Formula; Symmetry; Case; Theory; Remark; Result; expt.
Cu₂AlFeS₄; I4̄, #82; -; PET-OMat-S (machine-learned potential); -; "G_Hill 27.30 GPa; Hill-averaged Young's modulus 72.76 GPa; highest zone-center phonon frequency of the computed cell 409.5 cm⁻¹; alloy formation enthalpy from the I4̄2d parent compounds CuAlS₂ and CuFeS₂ -3.047 meV/atom; polycrystalline Poisson's ratio ν (Hill average) 0.333; v_L (polycrystal) 5.365 km s⁻¹"; -
RhAl₃; P6₃/mmc, #194; (0001) surface, 11.6 Å thin film; DFT-HSE06; -; calculated band gap E_g 0.0 eV; -
NaCoF₃; Pnma, #62; (001) surface, 10.7 Å thin film; r²SCAN+rVV10; not the ground state; maximum spin magnetic moment on a single atom 2.711 μB; -
TiRhAl₅; P4/mmm, #123; neutral vacancy on the Ti sublattice, 28-atom supercell, referenced to the pure elements; rVV10; doubtful: it includes the strain energy of another functional's geometry; formation energy E_f 1.2 eV; -
Fe₂Pd₅Pt; I4/mmm, #139; -; DFT-r2SCAN; -; net magnetization 1.1 μ_B/atom; -
MgS₂C₂O₆F₆; R3̄, #148; -; SevenNet-l3i5+D3(BJ) (machine-learned potential); -; "G_Hill 10.26 GPa; Hill-averaged Young's modulus 24.77 GPa; C11 33.58 GPa; C12 -0.52 GPa; C13 7.15 GPa; C33 32.95 GPa"; -
MgAl2O4; Cmcm; Pt substituting for Al, 1 in 12; DFT-HSE06; -; "calculated largest spacing between adjacent energy levels near the Fermi level 2.286 eV; calculated E_gap (HOMO-LUMO) 2.286 eV; net spin magnetisation per cell 1 μB; maximum spin magnetic moment on a single atom 0.583 μB"; -
LaCrCl₂F₄; I4/mmm, #139; -; optPBE-vdW; -; mean atomic volume 23 A^3/atom; -
TaW₃S₂Se₆; Pm, #6; neutral vacancy on the Se sublattice (site 3 of 6), cell size N_atoms = 24; rVV10; doubtful: the average over energy may be far from the value at the Fermi level itself, and can even change the other way; DOS near E_F (about ±0.4 eV) 0.189 states/eV per atom; -
Ir₄Rh; I4/m, #87; (110) surface, 12.8 Å thin film; DFT-HSE06; -; E_vac − E_F 5.1 eV; -
PdZrWSe₆; -; Cl-on-Se substitution (site 4 of 6) in a sheet, 1/18 substitution; DFT (LDA); -; DOS near E_F (about ±0.4 eV) 0.271 states/eV per atom; -
BaAgIn6; P4/mmm; -; r²SCAN+SOC; -; DOS near E_F (about ±0.4 eV) 0.314 states/eV per atom; -
Pb₃CdSSe₃; -; neutral Pb-on-Cd antisite in a sheet, cell size N_atoms = 32; BEEF-vdW; doubtful; electron affinity 3.5 eV; -
ordered GaAs₀.₅Sb₀.₅; P2₁, #4; (100) surface, 11.4 Å thin film; DFT-HSE06; doubtful: it includes the strain energy of another functional's geometry; surface energy 0.2 J/m²; -
Sb₂S₂Te; R3̄m, #166; freestanding sheet, 2L; HSE06+D3; -; calculated smallest direct gap 1.512 eV; -
ordered In₀.₅Al₀.₅P₀.₇₅As₀.₂₅; Fmm2, #42; Sn-on-As substitution, 1/4 substitution; DFT-HSE06; -; "calculated largest spacing between adjacent energy levels near the Fermi level 0.580 eV; net spin magnetisation per cell 1 μB; maximum spin magnetic moment on a single atom 0.160 μB"; -
VCo₂NiSi₅; P3m1, #156; (112̄0) surface, 3.8 Å thin film; BEEF-vdW; doubtful: it includes the strain energy of another functional's geometry; surface energy 1.8 J/m²; -
CdZn2Se3; -; neutral Zn-on-Cd antisite in a sheet, 36-atom cell; DFT-HSE06; -; "calculated largest spacing between adjacent energy levels near the Fermi level 3.158 eV; calculated E_gap (HOMO-LUMO) 3.158 eV"; -
Sc₄Co₂Cu; R3̄m, #166; -; DFT-HSE06; -; DOS near E_F (about ±0.2 eV) 0.480 states/eV per atom; -
Cs2TiF6; Fm-3m; (110) surface, 9.5 Å film; optB88-vdW; doubtful: it includes the strain energy of another functional's geometry; surface energy 0.3 J/m²; -
ScHfN₂; R3̄m, #166; (112̄0) surface, 6.3 Å thin film; DFT-HSE06; doubtful; DOS near E_F (about ±0.2 eV) 0.502 states/eV per atom; -
SrTcO₃; C2/m, #12; (100) surface, 12.2 Å thin film; SOGGA; -; electron affinity 2.9 eV; -
Sb₂OS₂; Cmc2₁, #36; -; evGW0@PBEsol; -; "photon energy at which the absorption coefficient reaches 10 μm⁻¹ 2.271 eV; R(589 nm) 35.34 %; index of refraction n for 589 nm light 3.919; extinction coefficient κ (λ = 589 nm) 0.215; index of refraction n for 193 nm light 1.438; extinction coefficient κ (λ = 193 nm) 2.162"; Sb2OS2 (kermesite, P-1): refractive index = 2.75 (at 589 nm, anisotropic crystal)
ScAgCrWO8; I-4m2; -; MS0; doubtful: it includes the strain energy of another functional's geometry; alloy formation enthalpy from the I4̄m2 parent compounds ScAgCr₂O₈ and ScAgW₂O₈ 41.08 meV/atom; -
PtSiS; -; thin (100)-oriented layer, around 9 Å in thickness; DFT-HSE06; -; calculated smallest direct gap 0.681 eV; -
Mg2Ir5ZnB2; P4/mbm; neutral B-on-Mg antisite, 40-atom cell; DFT-r2SCAN; -; DOS near E_F (about ±0.4 eV) 0.316 states/eV per atom; -
Sr₂AuCu; P2₁/m, #11; (010) surface, 8.9 Å thin film; DFT-r2SCAN; -; E_vac − E_F 2.7 eV; -
SrO₂; Cmcm, #63; Bi-on-Sr substitution, 1/12 substitution; MS-PBEl; -; "net spin magnetisation per cell 1 μB; maximum spin magnetic moment on a single atom 0.324 μB"; -
FePd₂Au; P4/mmm, #123; -; PBEsol+SOC; -; "DOS near E_F (about ±0.2 eV) 0.694 states/eV per atom; maximum spin magnetic moment on a single atom 3.010 μB; largest absolute orbital contribution to an atom's magnetic moment 0.065 μB"; -
Ta₅W; Cmmm, #65; -; DFT-HSE06; -; DOS near E_F (about ±0.4 eV) 0.887 states/eV per atom; -
ZrTa₄C₅; I4/mmm, #139; (110) surface, 9.0 Å thin film; DFT-r2SCAN; -; DOS near E_F (about ±0.2 eV) 0.250 states/eV per atom; -
TiTa₂NbC₄; P4/mmm, #123; neutral Nb-on-Ta antisite, cell size N_atoms = 32; optB88-vdW; -; DOS near E_F (about ±0.4 eV) 0.329 states/eV per atom; -